- F6Hg2Zn in Cmce, No. 64: r2SCAN meta-GGA atomic volume 12.3 Å³/atom